First-principles data

OH-terminated α-cristobalite SiO2(101) (4.9 single silanols/nm²), etch step (*O)3Si(OH) + H2O(g) + H2O(g) → (*O)2Si(OH)2 + *OH + H2O(g) (H2O breaking the Si-O back bond, with a second H2O as the proton's relay), 1.63 nm² cell
functional: r²SCAN+rVV10
remark: not checked against measurements
total binding energy of the two co-adsorbed molecules before reaction (negative if bound): -1.55 eV
energy of reaction between the separated reactants and the separated products: 0.30 eV
reaction energy ΔE = E(separated products) − E(separated reactants), best site found: -0.16 eV
reaction energy to the adsorbed products, referenced to the separated reactants, excluding desorption: -0.10 eV